According to one-shot HSE06 on r2SCAN+rVV10 orbitals and geometries, a cubic GaN (110) slab model (rock salt, Fm-3m, 10 cation layers, no substrate) (before adsorption) (remark: not checked against measurements; it may have no barrier to the lower form; only metastable) has a surface energy (mean of both faces) of 2.07 J/m² and an energy relative to the bulk wurtzite (P63mc) phase of 1297.2 meV per cation.

According to ωB97M-V//ωB97X-D3(BJ), gaseous AlEt2 (name: diethylaluminium) has a root-mean-square radius of the extra electron's orbital in the relaxed anion of 2.2 Å.

According to LAK on r2SCAN geometries, an O atom (bonded to 3 In and 1 Zn; 3.22 Å from the defect) at an O vacancy (charge 0; the missing O was bonded to 1 In and 2 Zn; nearest metals In at 1.2 Å, Zn at 2.3 Å, Zn at 2.4 Å, In at 3.0 Å and Zn at 3.1 Å) in a-InGaZnO (In:Ga:Zn = 2:1:3) (remark: such values missed their lab check; a learned potential made the glass; includes a lasting rearrangement of the glass) has a quadrupole coupling C_Q of ¹⁷O of 2.57 MHz.

According to r2SCAN-D4//ωB97X-D3(BJ), gaseous TiF(NH2) (name: amidofluorotitanium) (remark: not checked against measurements) has a vertical ionization energy of 7.19 eV, an adiabatic ionization energy of 7.01 eV, a vertical electron affinity of 0.47 eV, an adiabatic electron affinity of 0.50 eV and an anion vertical detachment energy of 0.54 eV.

According to ωB97M-V//r2SCAN+rVV10, the ligand transfer F* + Hhfac → hfac* + HF, which hands hfac to a top Al atom (originally bonded to 5 F) on a-AlF3 (1.39 nm² surface cell) (remark: r2SCAN+rVV10 missed its lab check on barriers; a higher saddle may lie on the way; a lower path may exist; one site of one small amorphous model; the barrier may be largely the molecule's release from another site) has an activation barrier (from the adsorbed state) of 1.60 eV, a transition-state energy (relative to the separated reactants) of -0.09 eV and a reverse barrier (from the adsorbed products) of 0.08 eV.

At the PBEsol + Boltzmann transport with electron-phonon scattering level, L12 TiPd3 (remark: the same calculation in r2SCAN missed its lab check on Hall coefficients for a constant mean free path) shows an ordinary weak-field Hall coefficient at 295 K (negative if electron-like) of 16.3 ×10⁻¹⁰ m³/C and a phonon-limited Hall mobility at 295 K of 140 cm²/(V s).

According to r2SCAN-D4/SMD//B3LYP-D4, the wet-etch step in which aqueous H2PO4⁻ breaks the Si-O bond of the SiO2 cluster model Si(OH)3-OSi(OH)3 (explicit solvation by 3 further H2O, 1 mol dm⁻³ etchant, by an associative mechanism) (remark: this method missed its lab check) has a Gibbs energy barrier at 25 °C (largest rise from the reactants or any minimum reached first) of 64.6 kJ/mol and a log10 of the Eyring rate per bond in s⁻¹ (25 °C, 1 mol/L of etchant) of 1.5.

At the LAK on r2SCAN geometries level, an O atom (neighbours Ga at 1.84 Å (which has 4 O), In at 2.08 Å (5 O), In at 2.23 Å (6 O); 3.3 Å from the defect) at an O vacancy holding one H (charge 0; as H on metal; the missing O was bonded to 2 In, 1 Ga and 1 Zn; nearest metals Zn at 1.9 Å, Ga at 2.0 Å, In at 2.1 Å, In at 2.2 Å and Ga at 3.7 Å) in a-InGaZnO (In:Ga:Zn = 3:1:2) (remark: a learned potential made the glass; it may ionize in a larger cell; this form is never the stable one in HSE06) shows a net s spin on the atom (in its PAW sphere) of 0.006 electrons and a net p spin on the atom (in its PAW sphere) of 0.035 electrons.